DFT results

DFT (LDA) gives Zr3HfO8 (space group C222) (-1.5% isotropic strain within the (100) plane) a calculated smallest direct gap of 3.933 eV.
PBE+D3(BJ) gives MoSSe (space group P-6m2) a calculated smallest direct gap of 0.858 eV.
HSE06@PBE predicts that a freestanding sheet of BiSnSbTe4 (under an in-plane biaxial strain of -1%) has a calculated smallest direct gap of 1.017 eV.
DFT-HSE06 predicts that Cd8Se3Te5 (space group Pm) (Pm ordering, 46% unlike pairs) has a calculated smallest direct gap of 1.146 eV.